Calculated properties

Formula & Space group & System & Method & Result \\
\hline
InSc & P4/mmm & - & DFT (r2SCAN) & ρ 5.96 g/cm^3; formation energy ΔE$_{cp}$ relative to the most competing phases -62 meV per atom; cohesion energy 3.77 eV/atom; DOS at E$_{F}$ 0.54 per eV per atom \\
TiLa$_{2}$N$_{3}$ & C2/c & double counting: fixed, bands: pbesol, kelvin: 600 & PBEsol+DMFT at 600 K with a fixed double counting, paramagnetic & band gap of the paramagnetic state from DMFT 0.0 eV; DMFT mass enhancement 1.03; γ$_{DMFT}$ per f.u. 5.0 mJ/(mol K²); DMFT long-time local moment along one axis in the paramagnetic state, maximum over sites 0.05 μB; largest DMFT instantaneous on-site magnetic moment (z component) 1.408 μB \\
La$_{2}$CaGeO$_{6}$ & R$\bar{3}$ & - & hybrid DFT (HSE06) & calculated E$_{g}$ 6.28 eV \\
Al$_{5}$Mn & R$\bar{3}$c & - & DFT (r2SCAN) & max. atomic moment 3.08 μB; magnetization 0.00 T; magnitude of the spin polarisation P at the Fermi energy 0.00 %; energy of the lowest non-ferromagnetic order relative to the ferromagnetic state -134 meV per magnetic atom \\
Sr6P3N & R-3 & - & DFT (r2SCAN) & ρ 3.31 g/cm^3; formation energy ΔE$_{cp}$ relative to the most competing phases 39 meV per atom; cohesion energy 3.68 eV/atom \\
Bi$_{2}$VTi$_{4}$ & I4/mcm & - & DFT (r2SCAN) & heat of formation -0.22 eV/atom \\
Sr3Fe2O7 & I4/mmm & double counting: following, bands: pbesol, kelvin: 600 & PBEsol+DMFT at 600 K & spectral weight on magnetic ions normalised to the total at the poorer edge of the DMFT energy gap, assigned 0 if there is no gap or a broad band sets it 0.00 % \\
Er4AgAl12 & Im-3m & (110) surface & DFT (r2SCAN) & specific surface energy 1.31 J m⁻² \\